First-principles data

formula; symmetry; theory; result
Y6GaS5; C2/m, monoclinic; r²SCAN; "imaginary part of the interband dielectric function at 0.5 eV 26; imaginary part of the interband dielectric function at 0.75 eV 10; imaginary part of the interband dielectric function at 1 eV 5.5; imaginary part of the interband dielectric function at 1.25 eV 6.4; imaginary part of the interband dielectric function at 1.5 eV 9.4; imaginary part of the interband dielectric function at 2 eV 7.6"
C49 HfGe2; -; r²SCAN; "imaginary part of the interband dielectric function at 3 eV 21; imaginary part of the interband dielectric function at 5 eV 14"
Sc2ZrN2; R-3m, rhombohedral; r²SCAN; "imaginary part of the interband dielectric function at 0.5 eV 62; imaginary part of the interband dielectric function at 0.75 eV 57; imaginary part of the interband dielectric function at 1 eV 34; imaginary part of the interband dielectric function at 1.25 eV 32; imaginary part of the interband dielectric function at 1.5 eV 19; imaginary part of the interband dielectric function at 2 eV 12"
Ba2Pd5Au5; Pmmm, orthorhombic; r²SCAN; "imaginary part of the interband dielectric function at 0.5 eV 12; imaginary part of the interband dielectric function at 0.75 eV 17; imaginary part of the interband dielectric function at 1 eV 19; imaginary part of the interband dielectric function at 1.25 eV 19; imaginary part of the interband dielectric function at 1.5 eV 21; imaginary part of the interband dielectric function at 2 eV 20"
LaNiCuSi2; I-4m2, tetragonal; r²SCAN; "imaginary part of the interband dielectric function at 0.5 eV 31; imaginary part of the interband dielectric function at 0.75 eV 27; imaginary part of the interband dielectric function at 1 eV 14; imaginary part of the interband dielectric function at 1.25 eV 12; imaginary part of the interband dielectric function at 1.5 eV 13; imaginary part of the interband dielectric function at 2 eV 12"
Ni3Cu3Zn2; Pmmm; r²SCAN; "imaginary part of the interband dielectric function at 3 eV 11; imaginary part of the interband dielectric function at 5 eV 6.6"
Ga3Al8; C2/m, monoclinic; r²SCAN; "imaginary part of the interband dielectric function at 3 eV 6.1; imaginary part of the interband dielectric function at 5 eV 1.2"
Ba2NiRhZn6; R-3m, rhombohedral; r²SCAN; "imaginary part of the interband dielectric function at 0.5 eV 63; imaginary part of the interband dielectric function at 0.75 eV 32; imaginary part of the interband dielectric function at 1 eV 21; imaginary part of the interband dielectric function at 1.25 eV 13; imaginary part of the interband dielectric function at 1.5 eV 13; imaginary part of the interband dielectric function at 2 eV 17"
La2CuIn; P4/mmm, tetragonal; r²SCAN; "imaginary part of the interband dielectric function at 0.5 eV 32; imaginary part of the interband dielectric function at 0.75 eV 28; imaginary part of the interband dielectric function at 1 eV 36; imaginary part of the interband dielectric function at 1.25 eV 35; imaginary part of the interband dielectric function at 1.5 eV 23; imaginary part of the interband dielectric function at 2 eV 23"
La8Mg2Al; C2/m, monoclinic; r²SCAN; "imaginary part of the interband dielectric function at 0.5 eV 93; imaginary part of the interband dielectric function at 0.75 eV 61; imaginary part of the interband dielectric function at 1 eV 46; imaginary part of the interband dielectric function at 1.25 eV 38; imaginary part of the interband dielectric function at 1.5 eV 33; imaginary part of the interband dielectric function at 2 eV 23"
ScHf3C4; P2/c, monoclinic; r²SCAN; "imaginary part of the interband dielectric function at 3 eV 8.0; imaginary part of the interband dielectric function at 5 eV 6.6"
Ca3AgAl3Ge2; P-62m; r²SCAN; "imaginary part of the interband dielectric function at 3 eV 18; imaginary part of the interband dielectric function at 5 eV 5.6"
Ca2Ni3Ga; P63/mmc, hexagonal; r²SCAN; "imaginary part of the interband dielectric function at 0.5 eV 69; imaginary part of the interband dielectric function at 0.75 eV 52; imaginary part of the interband dielectric function at 1 eV 40; imaginary part of the interband dielectric function at 1.25 eV 30; imaginary part of the interband dielectric function at 1.5 eV 23; imaginary part of the interband dielectric function at 2 eV 15"
Mn2FeGe; P4/mmm, tetragonal; r²SCAN; "imaginary part of the interband dielectric function at 3 eV 15; imaginary part of the interband dielectric function at 5 eV 9.5"
Ir2InSi2; I4/mmm, tetragonal; r²SCAN; "imaginary part of the interband dielectric function at 3 eV 12; imaginary part of the interband dielectric function at 5 eV 10"
Mg5AgAl; C2/c, monoclinic; r²SCAN; "imaginary part of the interband dielectric function at 0.5 eV 146; imaginary part of the interband dielectric function at 0.75 eV 106; imaginary part of the interband dielectric function at 1 eV 84; imaginary part of the interband dielectric function at 1.25 eV 59; imaginary part of the interband dielectric function at 1.5 eV 40; imaginary part of the interband dielectric function at 2 eV 17"
Sc2MnPdC; P4/mmm, tetragonal; r²SCAN; "imaginary part of the interband dielectric function at 3 eV 11; imaginary part of the interband dielectric function at 5 eV 7.0"
La2RhPd4Sb3; P-4m2, tetragonal; r²SCAN; "imaginary part of the interband dielectric function at 3 eV 10; imaginary part of the interband dielectric function at 5 eV 7.6"
Ni7Ge2Si; I4/mmm; r²SCAN; "imaginary part of the interband dielectric function at 3 eV 8.7; imaginary part of the interband dielectric function at 5 eV 7.2"
La3Ag2Sn4; C2/m, monoclinic; r²SCAN; "imaginary part of the interband dielectric function at 0.5 eV 39; imaginary part of the interband dielectric function at 0.75 eV 29; imaginary part of the interband dielectric function at 1 eV 22; imaginary part of the interband dielectric function at 1.25 eV 22; imaginary part of the interband dielectric function at 1.5 eV 20; imaginary part of the interband dielectric function at 2 eV 20"
TaMoIr6; P4/mmm, tetragonal; r²SCAN; "imaginary part of the interband dielectric function at 0.5 eV 24; imaginary part of the interband dielectric function at 0.75 eV 44; imaginary part of the interband dielectric function at 1 eV 47; imaginary part of the interband dielectric function at 1.25 eV 51; imaginary part of the interband dielectric function at 1.5 eV 44; imaginary part of the interband dielectric function at 2 eV 41"
TiMnCo2Ir2Ga2; P-4m2, tetragonal; r²SCAN; "imaginary part of the interband dielectric function at 3 eV 25; imaginary part of the interband dielectric function at 5 eV 11"
ordered W0.5Mo0.5B; Amm2, orthorhombic; r²SCAN; "imaginary part of the interband dielectric function at 0.5 eV 35; imaginary part of the interband dielectric function at 0.75 eV 39; imaginary part of the interband dielectric function at 1 eV 39; imaginary part of the interband dielectric function at 1.25 eV 27; imaginary part of the interband dielectric function at 1.5 eV 34; imaginary part of the interband dielectric function at 2 eV 20"
Lu2CH2; P-3m1, trigonal; r²SCAN; "imaginary part of the interband dielectric function at 3 eV 5.8; imaginary part of the interband dielectric function at 5 eV 5.7"
AgBi2GeTe4; P2/m, monoclinic; r²SCAN+rVV10; "imaginary part of the interband dielectric function at 0.5 eV 17; imaginary part of the interband dielectric function at 0.75 eV 10; imaginary part of the interband dielectric function at 1 eV 21; imaginary part of the interband dielectric function at 1.25 eV 46; imaginary part of the interband dielectric function at 1.5 eV 50; imaginary part of the interband dielectric function at 2 eV 44"
Fe3Co; P2/m, monoclinic; r²SCAN; "imaginary part of the interband dielectric function at 0.5 eV 35; imaginary part of the interband dielectric function at 0.75 eV 37; imaginary part of the interband dielectric function at 1 eV 28; imaginary part of the interband dielectric function at 1.25 eV 23; imaginary part of the interband dielectric function at 1.5 eV 21; imaginary part of the interband dielectric function at 2 eV 18"
Hf6IrSn2; P-62m; r²SCAN; "imaginary part of the interband dielectric function at 0.5 eV 39; imaginary part of the interband dielectric function at 0.75 eV 29; imaginary part of the interband dielectric function at 1 eV 24; imaginary part of the interband dielectric function at 1.25 eV 22; imaginary part of the interband dielectric function at 1.5 eV 21; imaginary part of the interband dielectric function at 2 eV 20"
Ti3Nb2B6; Cmmm, orthorhombic; r²SCAN; "imaginary part of the interband dielectric function at 3 eV 17; imaginary part of the interband dielectric function at 5 eV 11"
IrPd3Ge4; Pm, monoclinic; r²SCAN; "imaginary part of the interband dielectric function at 3 eV 16; imaginary part of the interband dielectric function at 5 eV 10"
Ca2IrIn8; P4/mmm, tetragonal; r²SCAN; "imaginary part of the interband dielectric function at 0.5 eV 78; imaginary part of the interband dielectric function at 0.75 eV 72; imaginary part of the interband dielectric function at 1 eV 62; imaginary part of the interband dielectric function at 1.25 eV 45; imaginary part of the interband dielectric function at 1.5 eV 39; imaginary part of the interband dielectric function at 2 eV 24"
TiV3C2As2; P3m1; r²SCAN; "imaginary part of the interband dielectric function at 3 eV 11; imaginary part of the interband dielectric function at 5 eV 14"
Ca2MgCu2; C2/c, monoclinic; r²SCAN; "imaginary part of the interband dielectric function at 0.5 eV 118; imaginary part of the interband dielectric function at 0.75 eV 53; imaginary part of the interband dielectric function at 1 eV 33; imaginary part of the interband dielectric function at 1.25 eV 22; imaginary part of the interband dielectric function at 1.5 eV 13; imaginary part of the interband dielectric function at 2 eV 6.5"